DFT results

When double perovskite Sr₂LaBiO₆ is calculated with r2SCAN+rVV10, the volume per atom is 15.7 Å3/atom.

We ran r2SCAN on Sr₃AlO₄F (I4/mcm, tetragonal) and found that its volume per atom is 14.1 Å3/atom.

We ran r2SCAN on Cs₃Ca₂I₂Cl₅ (I4/mmm, tetragonal) and found that its volume per atom is 37.0 Å3/atom.

When FePd₇ (Fm3̄m, cubic) is calculated with r2SCAN, the volume per atom is 14.7 Å3/atom.